{"compound": "clean (110) GaP", "system": "reaction AsH2C(CH3)3(g) → AsHC(CH3)3* + H* (dissociative adsorption; AsHC(CH3)3 goes to the Ga atom and H to the P atom) at two bonded surface atoms (bare Ga and bare P), 1.25 nm² surface cell", "method": "r²SCAN+rVV10", "remark": "charges from the smooth valence density", "Bader partial charge q of the P reaction center in the transition state [e]": -0.72, "Bader partial charge q of the Ga reaction center in the transition state [e]": 0.80, "Bader partial charge q of the As reaction center in the transition state [e]": 0.31, "Bader partial charge q of the H reaction center in the transition state [e]": 0.01}
{"compound": "amorphous SiO₂ surface with 4.1 OH groups per square nanometer", "system": "reaction O-H* + O-PO(OMe)2* → (O)2PO(OMe)* + MeOH (later ligand exchange; following O-H* + PO(OMe)3 → O-PO(OMe)2* + MeOH; the grafted P is bonded to one O of the surface), 1.45 nm² surface cell", "method": "r²SCAN+rVV10", "remark": "one patch of a glass that a learned potential made; charges from the smooth valence density", "Bader partial charge q of the P reaction center in the transition state [e]": 3.61}